Calculated properties

At the HSE level, LaRhP (I41md, tetragonal) (under uniaxial strain of -2.4% in the [110] direction) shows a theoretical band-gap energy of 0.00 eV. In experiments on unstrained LaRhP (I41md), the band gap is 0 eV (a metal, no gap).